DFT results

Formula & Space group & Theory & Result \\
\hline
calcium rhodium gallium silicide (CaRh$_4$Ga$_2$Si) & R$\bar{3}$m & r²SCAN & D(E$_F$) 0.29 per eV per atom \\
Sr3AlV2O9 & P-3m1 & r²SCAN+U & intraband plasma frequency 1.74 eV; r.m.s. Fermi speed 2.53 ×10⁵ m/s; ρ$_0$ × λ 43.2 ×10⁻¹⁶ Ω m²; lowest plasma frequency ω$_p$ 1.20 eV; maximum plasma energy ħω_p 1.96 eV; best-axis ρλ 34.3 ×10⁻¹⁶ Ω m² \\